| compound | symmetry | case | method | remark | overall reaction energy per atom removed [eV] |
|---|---|---|---|---|---|
| solid MgCl<sub>2</sub> | R-3m | etch reaction MgCl2(s) + 2 Hdmae(g) → Mg(dmae)2(g) + 2 HCl(g) (dmae = 2-dimethylaminoethoxide) | ωB97M-V//r²SCAN+rVV10 | only r2SCAN+rVV10 has a lab check's verdict | 3.00 |
| InF<sub>3</sub>(01-12) surface | - | reaction In* + 3 F* + 3 Htfac(g) → In vacancy + In(tfac)3(g) + 3 HF(g) (tfac = trifluoroacetylacetonate) at a top In atom (originally bonded to 6 F), 1.17 nm² cell | RPBE//r²SCAN+rVV10 | r2SCAN+rVV10 missed its lab check on which materials etch | 2.69 |
| ZrF<sub>4</sub> in amorphous form | - | reaction Zr* + 4 F* + 2 SiBr4(g) → Zr vacancy + ZrF2Br2(g) + 2 SiFBr3(g) at a top Zr atom (originally bonded to 6 F), 1.39 nm² cell | HSE06-D3(BJ)//r²SCAN+rVV10 | r2SCAN+rVV10 missed its lab check on which materials etch; one site of one small amorphous model | 2.16 |
| GaF<sub>3</sub>(01-12) with a single GaF<sub>3</sub> unit added | - | reaction Ga* + 3 F* + 3 HNMe2(g) → Ga(NMe2)3(g) + 3 HF(g) at the added Ga atom (originally bonded to 6 F), 2.01 nm² cell | rev-vdW-DF2//r²SCAN+rVV10 | r2SCAN+rVV10 missed its lab check on which materials etch | 3.53 |
| α-AlF<sub>3</sub>(01-12) with one extra AlF<sub>3</sub> formula unit | - | reaction Al* + 3 F* + N2H4(g) → AlF3(N2H4)(g) at the added Al atom (originally bonded to 5 F), 1.92 nm² cell | rev-vdW-DF2//r²SCAN+rVV10 | not checked against measurements | 1.13 |
| surface-fluorinated monoclinic ZrO<sub>2</sub>(-111) (F coverage: 18.0 atoms/nm²) | - | reaction Zr* + 4 F* + 2 HNMe2(g) → Zr vacancy + ZrF2(NMe2)2(g) + 2 HF(g) at a top Zr atom (originally bonded to 6 F; already out on the surface, 6.4 Å from its lattice site), in a rebuilt form of the surface, 1.33 nm² cell | ωB97M-V//r²SCAN+rVV10 | r2SCAN+rVV10 missed its lab check on which materials etch; the surface has many rebuilt forms, and lower ones may exist; the surface is metastable, as it has a lower form | 4.88 |
| NiCl<sub>2</sub>(10-14) with a single NiCl<sub>2</sub> unit added | - | reaction Ni* + 2 Cl* + HBr(g) → NiClBr(g) + HCl(g) at the added Ni atom (originally bonded to 4 Cl), 1.44 nm² cell | RPBE//r²SCAN+rVV10 | r2SCAN+rVV10 missed its lab check on which materials etch; its electronic state is in doubt | 0.05 |
| bulk ZnF2 | P42/mnm | etch reaction ZnF2(s) + NMe3(g) → ZnF2(NMe3)(g) | RPBE//r²SCAN+rVV10 | only r2SCAN+rVV10 has a lab check's verdict | 0.64 |